Formula	Space group	System	Method	Remark	Result
monoclinic HfO2	-	N_i-N_i pair, charge state +2, 3-fold coordinated O site, C1 symmetry	r2SCAN	-	length of the defect's N-N bond 1.218 Å; net μ_spin 0 μB
proton bonded to O at the 180° domain wall on (010) in polar orthorhombic (Pca2₁) HfO2	-	opposite tetragonal distortion in the two domains, polar layers in registry, Pbca at the wall, q = +1, defect at (0.25, 0.25, 0.25) in the paraelectric parent cell, 4-fold O site, areal defect density 1/(53 Å²)	r2SCAN+rVV10	not checked against measurements; the proton changes its anion as the wall passes; a lower form on the path isn't counted; uncorrected for its images' field, which can attract the wall	defect–domain-wall binding energy (positive = attractive) 0.241 eV
TiSi2	Cmcm	free-standing 0.9 nm thick (010) film, 6 atomic layers, both faces Si-terminated and cut 1.99 Å above the next Ti layer	RPBE on rescaled r2SCAN geometries	-	Fermi-level DOS per atom 0.706 states/(eV atom)
outward diffusion of H at the Al-terminated Al3Ta(110) surface	-	1.4 H atoms/nm², from its most stable site 2.15 to 4.3 Å deep to that up to 2.15 Å deep, no tunneling	RPBE + harmonic transition-state theory on rescaled rev-vdW-DF2 geometries and vibrations	not checked against measurements	log₁₀(k/s⁻¹) at 200 °C 9.3; log₁₀(k/s⁻¹) at 300 °C 9.9; log₁₀(k/s⁻¹) at 400 °C 10.4
amorphous In-Zn oxide (In:Zn = 5:1)	-	O atom (neighbours In at 2.13 Å (which has 4 O), In at 2.13 Å (5 O), In at 2.30 Å (4 O), In at 2.45 Å (6 O); 2.48 Å from the defect) at an O vacancy (charge +1; the missing O was bonded to 3 In and 1 Zn; nearest metals In at 1.7 Å, Zn at 2.4 Å, In at 2.7 Å, In at 2.9 Å and In at 2.9 Å)	LAK on r2SCAN geometries	a learned potential made the glass; it may ionize in a larger cell; this form is never the stable one in HSE06	atomic s spin population ρ_s in the PAW sphere 0.012 electrons; p-electron spin moment of the atom within its PAW sphere 0.054 electrons
CF3COOH/H/Si0.5Ge0.5(100)-(2×1) with 1 ML H, i.e. one H per surface dimer atom	-	associative (non-dissociative) adsorption at 0.82 nm⁻²	r2SCAN+rVV10	one random arrangement of the alloy; at best metastable, as a reacted form is lower in r2SCAN+rVV10	total Bader charge summed over the adsorbate atoms, net of nuclear charge -0.07 e; adsorbate-induced shift of the vacuum level 0.10 eV
w-CoO(0001) with a bridging OH density of 5.7 × 10¹⁴ cm⁻² (Co native oxide model)	-	reaction Ru(dmbd)(CO)3 → Ru(dmbd)(CO)2* + CO (Ru(dmbd)(CO)3 = tricarbonyl(2,3-dimethylbutadiene)ruthenium), lateral cell area 1.40 nm², under 10 Pa of gas	transition-state theory on HSE06-D3(BJ)//r2SCAN+rVV10	r2SCAN+rVV10 missed its lab check on sticking probabilities; a lower path may exist	log10(r_net / s⁻¹) per site at 150 °C, competing reactions neglected -13.6; log10(r_net / s⁻¹) per site at 250 °C, competing reactions neglected -11.4; log10(r_net / s⁻¹) per site at 350 °C, competing reactions neglected -9.9; log10(r_net / s⁻¹) per site at 450 °C, competing reactions neglected -8.8
lone Sn adatom on free-standing phosphorene-like (puckered) monolayer SnSe	-	-	dielectric-dependent range-separated hybrid r2SCAN	such values missed their lab check	trap level E_t − E_v (2+/+) 0.87 eV; trap depth E_c − E_t (2+/+) 1.32 eV; CTL (+2/+1) w.r.t. vacuum -4.21 eV; trap level E_t − E_v (+/0) 0.99 eV; trap depth E_c − E_t (+/0) 1.20 eV; CTL (+1/0) w.r.t. vacuum -4.09 eV
C	Fd-3m	Mo on C's site, net spin 1 μB at charge +1 and 2 μB at charge 0	DD-r2SCAN	such values missed their lab check	E_em^vert (e⁻ capture, initial q = +1) 4.67 eV; vertical excitation energy from the defect level to the CBM, initial charge state 0 4.86 eV; vertical transition energy for radiative hole capture, initial charge state 0 0.72 eV; vertical absorption energy for exciting a valence band electron to the defect at charge +1 0.92 eV
Pd impurity at the Sigma 11 (113) symmetric tilt boundary about [1-10] in fcc Cu	-	Γ = 1/0.85 atoms/nm²	r2SCAN	only its sign was checked against measurements	ΔW_sep per solute atom (Rice-Wang), as-cleaved solute site, negative for embrittlement 0.05 eV; solute-induced change in work of separation, without solute migration to a more stable surface site 0.01 J/m^2
reaction Ni(tmeda)Cl2(g) + 11/3 AlH3(N(CH3)3)(g) → NiAl3(s) + 2/3 AlCl3(g) + tmeda(g) + 11/3 N(CH3)3(g) + 11/2 H2(g)	-	tmeda: tetramethylethylenediamine	optB88-vdW//rev-vdW-DF2	this method missed its lab check, putting depositions too far uphill	reaction energy from total electronic energies -2.25 eV; Gibbs reaction energy at 200 °C, all gases at 1 bar each -6.30 eV; Gibbs reaction energy at 300 °C, all gases at 1 bar each -7.07 eV; Gibbs reaction energy at 400 °C, all gases at 1 bar each -7.85 eV
SiO2(101) (α-cristobalite, OSiMe3: 2.4 nm⁻², OH: 2.4 nm⁻²)	-	C atom (in C5H2F6O2; bonded to H and 2 C) of reacted hexafluoroacetylacetone (enol) (turned into C6H5F6O2 (with CH3 from the slab, on Si)), 0.61 nm⁻² coverage	PBEsol ΔSCF on r2SCAN+rVV10 geometries	its lab check passed, but had no case like this; one of several forms of this termination; other products may be lower	C 1s XPS binding energy referred to the vacuum level of the surface before adsorption and calibrated to a single measured peak 289.56 eV
amorphous InGaZnO4 of low density (4.75 g/cm³)	-	9 O atoms (those within 4 Å of the defect) at an O vacancy holding one H (charge +1; as H on metal; the missing O was bonded to 1 In, 1 Ga and 1 Zn; nearest metals In at 2.0 Å, Zn at 2.0 Å, Ga at 3.4 Å, In at 3.6 Å and Zn at 4.1 Å)	r2SCAN	not checked against measurements; a learned potential made the glass; without the cell's charged background, about 0.2 eV higher per unit of positive charge	average initial-state O 1s core-level binding energy shift relative to the same atoms in the defect-free structure 0.08 eV
an O vacancy near the interface of amorphous Al2O3 on amorphous InGaZn4O7	-	6.4 Å into the amorphous InGaZn4O7 from interface 1, total charge 0, reaction: the O vacancy + H2 → 2 H on its cations	HSE06 + transition-state theory with a kT/h prefactor	one path at one site in one model; not checked against measurements	base-10 logarithm of the zero-point-corrected forward rate in s⁻¹ at 125 °C 1.1; base-10 logarithm of the zero-point-corrected forward rate in s⁻¹ at 400 °C 6.2; log10 of the ZPE-corrected reverse rate constant in s⁻¹ at 125 °C -1.9; log10 of the ZPE-corrected reverse rate constant in s⁻¹ at 400 °C 4.4
Al	#225	free-standing [100] nanowire (d = 0.87 nm), 15 atoms per unit cell, T = 300 K, transport along the wire axis	RPBE on rescaled r2SCAN geometries	not checked against measurements	ballistic-limit conductance (chemical potential shift Δμ = -0.2 eV) 8.49 G₀; ballistic-limit conductance (chemical potential shift Δμ = -0.1 eV) 8.37 G₀; ballistic-limit conductance (chemical potential shift Δμ = +0.1 eV) 7.24 G₀; ballistic-limit conductance (chemical potential shift Δμ = +0.2 eV) 7.80 G₀
monoclinic (P21/c) ZrO2 with Gd on 6.25% of the cation sites, Ga on 6.25% of the cation sites and compensating vacancies on 3.12% of the O sites	-	stress-free, one quasi-random Zr28Gd2Ga2O62 cell	r2SCAN	not checked against measurements	min(a_pc, b_pc, c_pc) 5.168 Å; second-longest pseudocubic lattice parameter 5.209 Å; longest pseudocubic lattice parameter 5.343 Å
reaction 7 Al(CH3)3(g) + TiF4(g) → Al3Ti(s) + 4 AlF(g) + 21 CH3(g)	-	-	ωB97M(2) with measured sublimation enthalpies and rev-vdW-DF2's formation energy of the solid	the same calculation in ωB97M-V missed its lab check	reaction enthalpy at 298 K 40.59 eV
the reaction BN* → B* + N* on Si-terminated CoSi2(111)	-	-	harmonic transition-state theory on RPBE//rev-vdW-DF2	the surface itself rearranges; the saddle has no imaginary mode on a rigid slab	log10 of the reverse rate constant in s⁻¹ at 300 °C, per site at unit coverages 10.6
amorphous In-Ga-Zn oxide (In:Ga:Zn = 1:1:4)	-	Zn atom (bonded to 4 O; 3.89 Å from the defect) (the higher in coupling of 2 such) at an O vacancy holding one H (charge -1; as H on metal; the missing O was bonded to 1 In and 3 Zn; nearest metals Ga at 1.5 Å, In at 1.8 Å, Zn at 2.5 Å, Zn at 2.6 Å and Zn at 3.3 Å)	LAK on r2SCAN geometries	such values missed their lab check; a learned potential made the glass; metals trap two of the electrons, and in HSE06 such forms are almost never as stable as charge +1	C_Q(⁶⁷Zn) -21.8 MHz
wet-etch reaction in which aqueous F⁻ breaks the Si-H bond of a Si(GeH3)F2-H cluster modeling SiGe	-	1 M etchant, 3 more waters treated explicitly, associative channel	ωB97M-V/SMD//B3LYP-D4	this method missed its lab check	electronic complexation energy (reactant complex minus separated reactants) -23.1 kJ mol⁻¹; electronic energy of the first intermediate (adduct) relative to the separated reactants -82.3 kJ mol⁻¹; electronic energy of the second transition state relative to the separated reactants (Si-O forms and Si-F breaks) -14.1 kJ/mol; ΔE_elec of INT2 (adduct) vs. separated reactants -44.1 kJ mol⁻¹; electronic energy at the third saddle point (forming Si···F bond) with the separated reactants taken as zero -13.9 kJ mol⁻¹; third-intermediate (adduct) electronic energy relative to the reactants at infinite separation -56.3 kJ mol⁻¹
reaction W((CH3)3CN)2(N(CH3)2)2* + O* → W((CH3)3CN)2(CH3NCH2)(N(CH3)2)* + OH* on W(110)	-	-	harmonic transition-state theory on rev-vdW-DF2	this method missed its lab check on barriers	log10 of the forward rate constant in s⁻¹ at 200 °C, per site at unit coverages -3.4; log10 of the forward rate constant in s⁻¹ at 300 °C, per site at unit coverages -0.6; log10 of the forward rate constant in s⁻¹ at 400 °C, per site at unit coverages 1.4; log10 of the reverse rate constant in s⁻¹ at 300 °C, per site at unit coverages 0.5
NiSi	#62	migration of the Li interstitial, b is the shortest and c the longest lattice vector	RPBE on r2SCAN geometries	not checked against measurements	E_m along [010] 1.15 eV; migration barrier within the (100) plane 1.15 eV; migration energy for three-dimensional diffusion 1.36 eV; formation energy of the highest transition state for Li migration, referenced to bulk Li 2.65 eV
Pd	#225	migration of the S interstitial	PBEsol + harmonic transition-state theory on rescaled r2SCAN geometries and vibrations	not checked against measurements; run without spin, though r2SCAN would give the crystal moments; most of the impurity would be trapped at vacancies, so a measured diffusivity would be lower	log10 diffusivity (m²/s, T = 100 °C) -23.2; log10 diffusivity (m²/s, T = 400 °C) -15.6; log10 diffusivity (m²/s, T = 800 °C) -12.1; diffusion E_a (local Arrhenius slope, 400 °C) 1.27 eV; log10 D_0 (D_0 in m²/s, T = 400 °C) -6.1
cyclo[CH(SiCl3)CHCHCHCH] adsorbed on Ni-terminated δ-Ni2Si(100) (axes b < a < c)	-	-	detailed balance with unit sticking on rev-vdW-DF2	this method missed its lab check on binding energies	desorption rate constant at 200 °C, log10(k/s⁻¹) -4.0; desorption rate constant at 300 °C, log10(k/s⁻¹) 0.0; desorption rate constant at 400 °C, log10(k/s⁻¹) 2.7